formula, space group, system, functional, remark, result
a Zn vacancy with added H near the interface of amorphous HfO2 on amorphous InGaZn4O7, -, 2.2 Å into the amorphous InGaZn4O7 from interface 1, HISS, one site in one model; the passivant doesn't stay bonded at the defect; the defect moves or rebonds away from this site; includes a wider rearrangement of the stack; the same calculation in HSE06 missed its lab check, transition level above valence band of amorphous InGaZn4O7 (+3/+2) 1.49 eV
gas-phase reaction GeCp2 + H2O → GeCp(OH) + CpH, -, -, ωB97M(2)//PBE0-D3(BJ), not checked against measurements, reaction enthalpy at 298 K 0.1 kJ/mol
asymmetric 41.0° grain boundary (1 -11 7)/(3 -3 1) (Σ57) in CsCl-type NiAl, -, -, GGA-PBEsol, not checked against measurements, grain boundary energy 1.32 J/m²
"β-Si3N4 (0001) surface with NH2 and NH densities of 6.0 and 6.0 nm⁻², respectively", -, "reaction N-H* + AlMe3 → N-AlMe2* + CH4 (first ligand exchange), surface supercell of 1.50 nm²", r2SCAN+rVV10, -, length of the new Al-N bond in the product 1.78 Å
bare Cu(111) surface, -, "reaction CoCp2 → Co(C5H5)* + C5H5* (CoCp2 = bis(cyclopentadienyl)cobalt) at a full inhibitor layer of butanethiol (bound by BuSH → C4H9S* + ½ H2; 6.1 per nm²), supercell area of 1.48 nm²", optB88-vdW//r2SCAN+rVV10, "not checked against measurements; a surface atom is drawn up, over an unknown barrier; from a constrained structure, not a true saddle", "transition-state energy (relative to the separated reactants) 2.59 eV; activation barrier (from the adsorbed state) 3.09 eV; shift of the transition-state energy by the inhibitor (inhibited less uninhibited surface, each at its best site) 1.97 eV"
free pair of neutral beryllium and zinc atoms, -, "lowest state found, classical two-body scattering using the repulsive portion of V(R), COM collision energy", scalar-relativistic MP2, "not checked against measurements; less sure, as one determinant describes the pair poorly", momentum-transfer cross section (at 100 eV) 1.80 Å²; momentum-transfer cross section (at 300 eV) 0.951 Å²; momentum-transfer cross section (at 1000 eV) 0.397 Å²; momentum-transfer cross section (at 3000 eV) 0.156 Å²
non-crystalline SiO2 carrying 4.1 OH per nm² of surface, -, "C atom (in a molecule with no bond to the surface; bonded to 2 C and N) of intact adsorbed aniline, coverage 0.69 × 10¹⁴ cm⁻²", HSE06 ΔSCF on r2SCAN+rVV10 geometries, "its lab check passed, but had no case like this; one small patch, and a learned potential made the glass; the surface is metastable, as it has a lower form", "core-level C 1s binding energy (from the vacuum level of the adsorbate-free surface, calibrated to one measured line) 291.27 eV"
HfO2, P21/c, "baddeleyite structure, axes a < b < c, β = 100°, in hydrostatic tension", RPBE, not checked against measurements; the functionals may not fail in the same way, ideal hydrostatic tensile strength (first peak of the true stress) 7.49 GPa; engineering mean linear strain at the peak stress 1.7 %
"Gd-substituted Pbca ZrO2 (antipolar orthorhombic), Gd/(all cations) = 12.5%, compensating O vacancy site fraction = 3.12%", -, "zero pressure, one Zr28Gd4O62 SQS", GGA-PBEsol, not checked against measurements, shortest edge of the pseudocubic cell 5.080 Å; middle edge of the pseudocubic cell 5.140 Å; longest edge of the pseudocubic cell 5.269 Å
cubic OsAl, Pm-3m, "hydrogen trapped by the osmium vacancy, H coordinated by 1 Os and 4 Al", r²SCAN, -, shortest H-Os distance 1.67 Å; shortest H-Al distance 2.15 Å; distance of H from the nearest ideal Os site (a vacated one) 1.31 Å
WOCl4/O2 thermal ALD process for W on W(110), -, "doses: 10 Pa for 2 s then 100 Pa for 10 s, with 5 s purges", a mean-field microkinetic model on optB88-vdW//rev-vdW-DF2 (worse than guessing on published processes), "this model missed its lab check; saturation is unsure, as dense layers rebuild the surface; no growth of W, with solid W17O47 favoured; that may be false, as this functional puts deposition too far uphill", net W growth per cycle (100 °C) 0.00 atoms/nm²; net W growth per cycle (200 °C) 0.00 atoms/nm²; net W growth per cycle (300 °C) 0.00 atoms/nm²; net W growth per cycle (400 °C) 0.00 atoms/nm²
"Rh(111) surface carrying 5.4 adsorbed hydrogen atoms per nm², with no termination before adsorption", -, cell area 0.75 nm², r2SCAN+rVV10, its electronic state is in doubt; r2SCAN+rVV10's magnetism here may be an artefact, number of broken back bonds in the cell 0.0
Hf-substituted wurtzite AlN (cation-site fraction 6.25%) with compensating cation vacancies (cation-site fraction 2.08%), -, "zero pressure, one Al44Hf3N48 SQS", r²SCAN, the same calculation in r2SCAN+rVV10 missed its lab check, electromechanical coupling kt² 8.5 %
free pair of neutral chromium and rhenium atoms, -, "lowest state found, E(AB) − E(A) − E(B)", scalar-relativistic Hartree-Fock, not checked against measurements, interaction energy (0.7 Å apart) 681.9 eV; interaction energy (0.8 Å apart) 383.0 eV; interaction energy (0.9 Å apart) 221.7 eV
bare RuAl(110) surface, -, "surface Ru atom (bonded to 6 Al and 4 Ru, and to Si and I of the adsorbate; 0.3 Å above the adsorbate-free surface's top heavy atom) beside reacted SiI4 (split into ISi (on Ru) and 3 × I (on Ru)), coverage 1.00 × 10¹⁴ cm⁻²", PBEsol ΔSCF on r2SCAN+rVV10 geometries, "its lab check passed, but had no case like this; other products may be lower", core-level Ru 3d5/2 binding-energy shift (relative to the substrate's own line) 0.39 eV
pristine Co(0001), -, "As atom (bonded to 3 Co of the surface) of reacted AsH3 (split into As (on Co) and 3 × H (on Co)), coverage 1.19 × 10¹⁴ cm⁻²", r2SCAN+rVV10, other products may be lower, shortest bond length As-Co (to the surface) 2.27 Å; longest bond length As-Co (to the surface) 2.43 Å; height above the adsorbate-free surface's top heavy atom 1.8 Å
gaseous Mo(C6H6)(CO)3, -, -, PBE0-D3(BJ), -, shortest Mo-C distance (centre to ligand) 1.970 Å; longest Mo-C distance (centre to ligand) 2.340 Å; intrinsic atomic orbital charge on the central Mo 0.34 e; Bader charge on the central Mo 1.20 e
"mono-Cl-terminated Ge(111), one Cl per top-layer Ge", -, "etch step (*Ge)3GeCl + H(g) → (*Ge)2GeHCl + *Ge• (H• breaking the Ge-Ge back bond), cell area 1.25 nm²", transition-state theory on rev-vdW-DF2//r2SCAN+rVV10, r2SCAN+rVV10 missed its lab check on barriers; semilocal DFT tends to lower or remove radicals' barriers; the saddle may be that of another motion, "log10 of the rate of crossing the barrier in s⁻¹ (from the gas at 1 Torr, per free site, 25 °C) 3.5; log10 of the rate of crossing the barrier in s⁻¹ (from the gas at 1 Torr, per free site, 250 °C) 4.2; log10 of the rate of crossing the barrier in s⁻¹ (from the gas at 1 Torr, per free site, 600 °C) 4.6"
clean a-InGaZnO4 slab, -, "C atom (bonded to 3 H and C; C-C 1.51 Å) of intact adsorbed AlMe2(OiPr), coverage 0.86 × 10¹⁴ cm⁻²", r2SCAN+rVV10, "one small patch, and a learned potential made the glass", shortest bond length C-H 1.09 Å; longest bond length C-H 1.10 Å; height above the adsorbate-free surface's top heavy atom 0.9 Å
gas-phase reaction GaH2(NEtMe) → GaH(NEtMe) + H, -, -, PBE0-D3(BJ), -, Ga-H distance to the leaving ligand in the reactant 1.547 Å; total Wiberg-Mayer bond order to the leaving ligand 0.94; relaxed force constant of the bond that breaks 232 N/m; Bader charge on the leaving ligand in the reactant -0.39 e; electronic dissociation energy to unrelaxed fragments 346 kJ/mol
gaseous NbI4, -, name: niobium tetraiodide, CCSD(T)//ωB97X-D3(BJ), "not checked against measurements; probably a little low, as the bonds to iodine come out too short", vertical electron affinity 2.53 eV; anion vertical detachment energy 2.91 eV
"near-interface V_O, a-Al2O3 on bixbyite In2O3(001)", -, "2.4 Å into the bixbyite In2O3 from interface 1, total charge 0, reaction: the O vacancy + H2 → 2 H on its cations", r2SCAN+rVV10, one path at one site in one model; not checked against measurements, forward barrier 0.40 eV
alpha-Al2O3, -, "substitutional Ge on the Al site paired with an O vacancy, charge -2, spin 1/2, about C1 symmetry, nucleus: Al with 5 O at 1.78 to 2.19 Å, 2.36 Å from the atom with the most spin", HSE06, the isotropic part lacks core polarization, isotropic ²⁷Al hyperfine coupling a 99.0 MHz; axial ²⁷Al hyperfine coupling b (A∥ = a + 2b) 5.90 MHz
the reaction RuO4(g) + 8/3 NH3(g) → Ru(s) + 4/3 N2(g) + 4 H2O(g), -, -, CCSD(T) with measured sublimation enthalpies, -, reaction enthalpy at 298 K -6.69 eV